Simulation summary

Task: estimate the MACE-MPA-0 (machine-learned potential) result for hexagonal Y<sub>2</sub>CrCoO<sub>6</sub> in P-6m2.
Answer: isotropic shear modulus μ (Hill approximation) 52.26 GPa, modulus of elasticity (Hill average) 140.7 GPa, second-order elastic constant C<sub>11</sub> 201.8 GPa, second-order elastic constant C<sub>12</sub> 116.1 GPa, second-order elastic constant C<sub>13</sub> 131.5 GPa and second-order elastic constant C<sub>33</sub> 212.8 GPa